Calculated properties

| formula | symmetry | system | method | remark | result |
|---|---|---|---|---|---|
| monoclinic Ta$_{2}$NbCN$_{2}$ | Pm | - | AM05 | - | formation enthalpy -0.89 eV atom⁻¹ |
| Al2AsSb | I-42d | - | PET-MAD-S 1.6 (machine-learned potential) | without LO-TO splitting | highest-frequency Γ mode without LO–TO splitting 362 cm-1 |
| tetragonal TiTaSb | I4/mmm | shear strain of +5.4% between the [001] and [110] directions | rev-vdW-DF2 | - | electronic density of states near the Fermi level (within about 0.2 eV) 0.640 states/eV per atom; strain-induced change in total energy 5.402 meV/atom; shear stress τ 1.683 GPa |
| hexagonal Mg$_{2}$RuIn | P6$_{3}$/mmc | - | vdW-DF2 | - | electronic density of states near the Fermi level (within about 0.2 eV) 0.567 states/eV per atom |
| monoclinic Na$_{2}$NiZnO$_{4}$ | P2/m | - | r²SCAN | - | formation enthalpy -1.42 eV atom⁻¹ |
| tetragonal YNi$_{2}$In$_{4}$ | I4/mmm | - | HSE | - | calculated band gap 0.00 eV |
| Sc6Se3Te2O | C2/m | - | r2SCAN+D3(BJ) | - | mean atomic volume 20.2 A^3/atom |
| Ca2AgSi | Fm-3m | - | LDA | - | mean atomic volume 21.9 A^3/atom |
| MgHg5S3Se3 | P3m1 | - | r²SCAN | - | calculated band gap 0.00 eV |
| rhombohedral Ni$_{2}$SnSb | R$\bar{3}$m | constrained to the Au$_{2}$SnSb lattice | r²SCAN | - | wavenumber of the lowest-lying optical phonon at the Brillouin zone centre (negative if imaginary) -89.39 cm-1 |
| Fe3GaGe2 | Cmmm | - | HSE | - | calculated band gap 0.00 eV |
| cubic Rh$_{2}$GaGe | Fm$\bar{3}$m | - | GGA-PBEsol | - | wavenumber of the lowest-lying optical phonon at the Brillouin zone centre (negative if imaginary) 139.2 cm-1 |
| TiRhNiAl | F-43m | - | GGA-PBEsol | - | incompressibility 195 GPa |
| trigonal ordered Sn$_{0.25}$Ge$_{1.75}$C | P3m1 | -0.5% [11$\bar{2}$0] uniaxial strain | GGA-PBEsol | without LO-TO splitting | highest-frequency Γ mode without LO–TO splitting 664 cm-1 |
| rhombohedral NaAlS$_{2}$ | R3m | - | GGA-PBEsol | - | c$_{33}$ 121.2 GPa; c$_{44}$ 19.99 GPa; Poisson's ratio (Hill) 0.269; polycrystalline P-wave velocity 6.417 km s⁻¹; aggregate shear-wave velocity V$_{S}$ 3.609 km s⁻¹; Debye temperature from elastic constants 456.9 K |
| Hg4S3Te | R3m | - | LDA | doubtful: it includes the strain energy of another functional's geometry | formation enthalpy -0.16 eV atom⁻¹ |
| Sc2Co3PtAg2 | Fmmm | - | r2SCAN+rVV10 | - | formation enthalpy -0.17 eV atom⁻¹ |
| rhombohedral ordered Ga$_{0.4}$Al$_{0.6}$As$_{0.8}$Sb$_{0.2}$ | R3m | - | GGA-PBEsol | - | incompressibility 66 GPa |
| tetragonal magnesium sulfate | I$\bar{4}$ | uniaxially strained by +1% along [001], zero transverse strain | r²SCAN | - | calculated E$_{g}$^dir 6.377 eV |
| rhombohedral ordered Sc$_{0.5}$Ga$_{0.5}$N | R$\bar{3}$m | -1% [0001] uniaxial strain | DD-RSH-CAM | - | calculated band gap 2.81 eV |
| trigonal Ca$_{2}$MgO$_{3}$ | P$\bar{3}$m1 | - | HSE | - | calculated E$_{g}$^dir 6.005 eV |
| hexagonal CsBeAs | P$\bar{6}$m2 | - | r²SCAN | doubtful | electron effective mass m* 0.35 m₀ |
| tetragonal Nb$_{2}$PtNi | P4/mmm | - | PET-OMat-S (machine-learned potential) | - | wavenumber of the lowest-lying optical phonon at the Brillouin zone centre (negative if imaginary) 113.0 cm-1 |
| trigonal Li$_{6}$OTe$_{2}$ | P$\bar{3}$m1 | - | PBEsol+D4 | - | formation enthalpy -1.27 eV atom⁻¹ |